Simulation summary

We ran transition-state theory on r2SCAN+rVV10 on the reaction HfI4 → HfI4* (between the inhibitors) at a full inhibitor layer of (dimethylamino)trimethylsilane (bound by SiMe3(NMe2) → SiC5H14N* + ½ H2; 2.0 per nm²) on W(110) (clean surface) (at a gas pressure of 10 Pa, in a 1.48 nm² simulation cell) (remark: not checked against measurements; from a constrained structure, not a true saddle; the inhibitors move aside, over an unknown barrier; the top may be a constrained point on the way into the layer; with estimated vibrations) and found that its Arrhenius parameter Ea for the rate constant from the adsorbed state at 250 °C is 0.16 eV, its base-10 logarithm of the Arrhenius A factor for reaction from the adsorbed precursor state in s⁻¹ at 250 °C is 13.3, its log10 k_fwd (k_fwd in s⁻¹, adsorbed reactant) at 250 °C is 11.7 and its log10 of the reaction probability at 250 °C is -2.7.